Calculated properties

- Nb5W2Mo5 (#12): r2SCAN per-atom electron population of the occupied Nb(4d) states 4.2, niobium 4d band centre (filled states only, Fermi level at zero) -2.17 eV, per-atom electron population of the occupied W(5d) states 4.9, tungsten 5d band centre (filled states only, Fermi level at zero) -2.31 eV, per-atom electron population of the occupied Mo(4d) states 5.2, molybdenum 4d band centre (filled states only, Fermi level at zero) -2.34 eV
- AgMo6Br13 (#2): r2SCAN+U+rVV10 mean Bader effective charge Q_B of Ag 0.52 e, mean Bader effective charge Q_B of Mo 0.97 e, mean Bader effective charge Q_B of Br -0.49 e
- PbPaWO6 (#163): r2SCAN per-atom electron population of the occupied Pa(5f) states 1.6, Pa 5f-band center vs. VBM (occupied states) -4.39 eV, per-atom electron population of the occupied W(5d) states 3.3, W 5d-band center vs. VBM (occupied states) -6.05 eV, per-atom electron population of the occupied O(2p) states 4.7, O 2p-band center vs. VBM (occupied states) -5.33 eV
- Tb2Tl (#59): r2SCAN (remark: 4f levels left out) N(E_F) with SOC 0.48 per eV per atom
- Sc4Ru5Ga (P4/mmm): r2SCAN nearest-neighbour bond length d(Ru–Ga) 2.63 angstrom, nearest-neighbour bond length d(Sc–Ru) 2.76 angstrom
- C3H8N10O (P-1): r2SCAN+rVV10 per-atom electron population of the occupied N(2p) states 3.5, N 2p-band center vs. VBM (occupied states) -5.15 eV
- C18H10F12I2N2 (P-1): r2SCAN+rVV10 electron effective mass 5.00 m₀
- Na3Tl5 (#139): r2SCAN volume per atom 27.7 Å3/atom
- Ti3NbIn (#63): r2SCAN volume per atom 18.4 Å3/atom
- GdRu2SiC (Cmcm): r2SCAN stiffness matrix element C44 67.1 GPa, stiffness matrix element C55 111 GPa, stiffness matrix element C66 81.9 GPa
- Fr6H5F (C2/m): r2SCAN+rVV10 nearest-neighbour bond length d(Fr–F) 3.08 angstrom, nearest-neighbour bond length d(Fr–H) 3.16 angstrom
- Ti5Au2C3 (#166): r2SCAN bare intraband plasma frequency ħω_p 3.09 eV, minimum unscreened ħω_p over polarizations 2.80 eV, energy of the lowest plasmon mode 11.72 eV, solar absorptivity of the opaque material 44 %, daylight transmission at 10 nm thickness 27 %, width of the energy range where the principal components of Re ε differ in sign 0.00 eV